Simulation summary

P substituting for Ni at the coincidence interface of NiAl(110) with N-terminated wurtzite AlN(000-1), areal solute density 1/0.93 nm⁻², commensurate 8:11 surface cells, θ = 12.4°, ε(AlN) = 3.7%, -2.7% by r2SCAN (remark: not checked against measurements; an idealized interface, with no sites tried inside the AlN; the conductor would break within itself first) -> free surface segregation energy, bulk NiAl substitutional site → NiAl fracture surface (negative when surface-bound) -3.11 eV